Simulation summary

According to WC, CaCoGe (space group P4/nmm) (at 9 GPa) has an electronic density of states near the Fermi level (within about 0.2 eV) of 0.644 states/eV per atom. At the DFT (PBEsol) level, tetragonal MgAu5P (space group P4/mmm) shows an electronic density of states near the Fermi level (within about 0.2 eV) of 0.334 states/eV per atom. According to DFT (PBEsol), tetragonal SrMg2InGe (space group I4mm) (4.5 GPa) has an electronic density of states near the Fermi level (within about 0.2 eV) of 0.262 states/eV per atom. At the DFT (LDA) level, tetragonal Ti4MoRh3 (space group P4/mmm) shows an electronic density of states near the Fermi level (within about 0.2 eV) of 0.902 states/eV per atom. According to optB88-vdW, hexagonal SrAg4Zn (space group P-6m2) (remark: doubtful) has an electronic density of states near the Fermi level (within about 0.2 eV) of 0.449 states/eV per atom. At the hybrid DFT (HSE06) level, rhombohedral Si5CSn4 (space group R3m) (3 GPa) shows an electronic density of states near the Fermi level (within about 0.2 eV) of 0.028 states/eV per atom. According to DFT (r2SCAN), rhombohedral Sc2Rh4ZnGe (space group R-3m) has an electronic density of states near the Fermi level (within about 0.2 eV) of 0.139 states/eV per atom, a Hill-averaged shear modulus G_H of 83.73 GPa, a polycrystalline Young's modulus (Hill) of 217.5 GPa, a c11 of 294.1 GPa, a c12 of 124.8 GPa and a c13 of 120.2 GPa. At the DFT (r2SCAN) level, tetragonal YUO4 (space group P4/mmm) ((001) in-plane biaxial strain of +2.4%) (remark: doubtful) shows an electronic density of states near the Fermi level (within about 0.2 eV) of 0.198 states/eV per atom and a near-E_F spin polarization of 100 %. According to DFT (LDA), tetragonal Pt2NiAl3 (space group P-4m2) (16 GPa) has an electronic density of states near the Fermi level (within about 0.2 eV) of 0.462 states/eV per atom. At the DFT (r2SCAN) level, tetragonal ZrRh6Al (space group P4/mmm) ((001) in-plane biaxial strain of +1%) shows an electronic density of states near the Fermi level (within about 0.2 eV) of 0.736 states/eV per atom, a strain energy of 2.391 meV per atom and an average in-plane stress (tensile positive) of 2.759 GPa. According to DFT (r2SCAN), orthorhombic NbRhCu2Ni2 (space group Imm2) has an electronic density of states near the Fermi level (within about 0.2 eV) of 0.664 states/eV per atom, a Hill-averaged shear modulus G_H of 101.5 GPa, a polycrystalline Young's modulus (Hill) of 264.8 GPa, a ν_VRH of 0.304, a longitudinal sound velocity v_l (polycrystalline) of 6.037 km s⁻¹ and a polycrystalline transverse sound velocity of 3.201 km s⁻¹. According to WC, orthorhombic CoCu5 (space group Cmmm) (5 GPa) has an electronic density of states near the Fermi level (within about 0.2 eV) of 0.815 states/eV per atom, a near-E_F spin polarization of -61.63 % and a maximum atom-resolved spin moment of 1.188 Bohr magnetons. At the DFT (PBEsol) level, tetragonal ReNCl (space group P4/nmm) shows an electronic density of states near the Fermi level (within about 0.2 eV) of 0.810 states/eV per atom, a near-E_F spin polarization of -1.92 % and a maximum atom-resolved spin moment of 0.346 Bohr magnetons. According to DFT (PBEsol), tetragonal Mn2RuAuSb2 (space group P-4m2) (uniaxial strain ∥ [110]: +3%) has an electronic density of states near the Fermi level (within about 0.2 eV) of 0.512 states/eV per atom, a near-E_F spin polarization of 52.52 %, a maximum atom-resolved spin moment of 3.596 Bohr magnetons, a strain energy of 3.005 meV per atom and a longitudinal stress in uniaxial tension (+) or compression (−) of 1.685 GPa. At the DFT (PBEsol) level, orthorhombic Nb3B4 (space group Immm) ([010], [100] shear strain component = +4.5%) shows an electronic density of states near the Fermi level (within about 0.2 eV) of 0.288 states/eV per atom, a strain energy of 16.96 meV per atom and a tangential stress of 11.77 GPa. According to hybrid DFT (HSE06), orthorhombic CoPtNi3Al3 (space group Amm2) ((010) in-plane biaxial strain of +0.5%) has an electronic density of states near the Fermi level (within about 0.2 eV) of 0.380 states/eV per atom, a strain energy of 0.744 meV per atom and an average in-plane stress (tensile positive) of 1.766 GPa. At the TM level, tetragonal Cd3PbS3Se (space group P4/mmm) (at the lattice parameters of Cd3HgS3Se) shows an electronic density of states near the Fermi level (within about 0.2 eV) of 0.128 states/eV per atom. According to hybrid DFT (HSE06), monoclinic Ti4Mo3 (space group Cm) ((010) in-plane biaxial strain of -2%) has an electronic density of states near the Fermi level (within about 0.2 eV) of 0.754 states/eV per atom, a strain energy of 12.75 meV per atom and an average in-plane stress (tensile positive) of -6.427 GPa. At the DFT (r2SCAN) level, tetragonal MnRh2In (space group P4/mmm) ((001)-plane biaxial strain: +2%, cell clamped out of plane) shows an electronic density of states near the Fermi level (within about 0.2 eV) of 0.370 states/eV per atom, a Fermi-surface average of v_F of 4.908 10⁵ m/s, a near-E_F spin polarization of 28.18 %, a maximum atom-resolved spin moment of 4.122 Bohr magnetons, a strain energy of 13.48 meV per atom and an average in-plane stress (tensile positive) of 6.764 GPa. According to rev-vdW-DF2, trigonal TiPt2Se3Te3 (space group P3m1) (at the lattice parameters of HfPt2Se3Te3) has an electronic density of states near the Fermi level (within about 0.2 eV) of 0.339 states/eV per atom. At the DFT (r2SCAN) level, orthorhombic In2Al2NAs3 (space group Pmm2) (uniaxial strain ∥ [001]: -1%) shows an electronic density of states near the Fermi level (within about 0.2 eV) of 0.021 states/eV per atom, a strain energy of 0.443 meV per atom and a longitudinal stress in uniaxial tension (+) or compression (−) of -0.615 GPa. At the mBEEF level, tetragonal ZrNbGe (space group P4/nmm) shows an electronic density of states near the Fermi level (within about 0.2 eV) of 0.411 states/eV per atom. According to DFT (r2SCAN), rhombohedral Zr5Si4 (space group R-3m) ((0001) in-plane biaxial strain of +0.75%) has an electronic density of states near the Fermi level (within about 0.2 eV) of 0.331 states/eV per atom and an average in-plane stress (tensile positive) of 0.815 GPa. According to rev-vdW-DF2, trigonal Sn3S4Te2 (space group P3m1) has an electronic density of states near the Fermi level (within about 0.2 eV) of 0.371 states/eV per atom.